| compound | space group | system | method | remark | substitution energy [eV] |
|---|---|---|---|---|---|
| Fe2Al3Si | Fd-3m | cobalt-for-silicon substitution (Co_Si), 1 in 4 | r2SCAN+rVV10 | doubtful | 1.07 |